Simulation summary

* bare cubic TaN(100), distorted, N atom (bonded to 2 Ta of the surface) of reacted NF3 (split into N (on Ta) and 3 × F (on Ta)), coverage 0.65 per nm²: r2SCAN ΔSCF on r2SCAN+rVV10 geometries (remark: not checked against measurements; the thin slab distorts; the surface is metastable, as it has a lower form; the slab is probably too thin, so it may be 0.4 eV off; other products may be lower) core-level N 1s binding-energy shift (relative to N bonded to 3 F in gaseous NF3, after adding the adsorbate-free surface's work function) -14.48 eV, initial-state part of the N 1s shift (relative to N bonded to 3 F in gaseous NF3, after adding the adsorbate-free surface's work function) -9.27 eV, final-state (screening) part of the N 1s shift (relative to N bonded to 3 F in gaseous NF3, after adding the adsorbate-free surface's work function) -5.21 eV
* wurtzite AlN (P63mc), Sb on N's site, charge 0, atom: N with 5 Al at 1.93 to 2.40 Å, 4.8 Å from the defect: r2SCAN ΔSCF (remark: such values missed their lab check) core-level N 1s binding-energy shift (relative to the perfect crystal) 0.43 eV, initial-state part of the N 1s shift (relative to the perfect crystal) 0.57 eV, final-state (screening) part of the N 1s shift (relative to the perfect crystal) -0.14 eV
* α-cristobalite SiO2(101) with 2.4 OSiMe3 and 2.4 OH per nm², N atom (in C4H12N2Sn, which has no bond to the surface; bonded to 2 C and Sn; one of 2 alike) of reacted Sn(NMe2)4 (split into C4H12N2Sn (with no bond to the surface), C2H6N (on Si) and C3H9N (with CH3 from the slab, with no bond to the surface)), coverage 0.61 per nm²: r2SCAN ΔSCF on r2SCAN+rVV10 geometries (remark: not checked against measurements; one of several forms of this termination; other products may be lower) core-level N 1s binding-energy shift (relative to N bonded to 2 C and Sn in gaseous Sn(NMe2)4) -1.50 eV, initial-state part of the N 1s shift (relative to N bonded to 2 C and Sn in gaseous Sn(NMe2)4) -0.84 eV, final-state (screening) part of the N 1s shift (relative to N bonded to 2 C and Sn in gaseous Sn(NMe2)4) -0.66 eV
* m-phase ZrO2(010) film between TiN(001) contacts with 5.5 added oxygen atoms per square nanometer, N atom (bonded to 6 Ti at 2.10 to 2.20 Å; 2.9 Å from the defect's centre; 4.3 Å into the electrode from the electrode's outer plane) at O on N's site (4.3 Å into the electrode from the electrode's outer plane) in a stack: PBEsol ΔSCF on r2SCAN geometries (remark: atoms' shifts narrowly missed their lab check; one small model of the interface) core-level N 1s binding-energy shift (relative to the same atom without the defect) -0.04 eV, initial-state part of the N 1s shift (relative to the same atom without the defect) -0.05 eV, final-state (screening) part of the N 1s shift (relative to the same atom without the defect) 0.01 eV